Computed values

With HSE06, we obtain for the (1 1 0) Mn₂Au₃Al surface (P4mm) (t_film = 9.5 Å) a mean density of states in a window of roughly ±0.2 eV centred on EF of 0.289 states/eV per atom, a spin polarisation in the vicinity of the Fermi level of -6.71 % and a highest spin magnetic moment among all atomic sites of 4.529 Bohr magnetons.

Calculations on Sc₂SnS₄ (P4/mmm) with PET-OMat-S (machine-learned potential) yield an elastic stiffness coefficient c44 of 26.41 GPa and a ν (Hill average) of 0.254.